First-principles data

PBEsol on r2SCAN geometries predicts that interstitial H (3.1 Å into the electrode from the electrode's outer plane that the polarization points away from; nearest its centre are H at 0.0 Å, W at 1.8 Å and W at 1.8 Å) in a stack of orthorhombic Hf0.5Zr0.5O2 between W(001) electrodes with 6.0 more O per nm² (remark: atoms' shifts narrowly missed their lab check; one small model of the interface; the stack has a lower, rebuilt form) has an initial-state W 4f binding-energy shift caused by the defect (mean over 2 atoms 3.5 Å from the defect's centre) of 0.02 eV, an initial-state W 4f binding-energy shift caused by the defect (mean over 2 atoms 3.6 Å from the defect's centre) of 0.01 eV, an initial-state W 4f binding-energy shift caused by the defect (one atom 3.7 Å from the defect's centre) of 0.00 eV and an initial-state W 4f binding-energy shift caused by the defect (mean over 3 atoms 3.8 Å from the defect's centre) of 0.01 eV.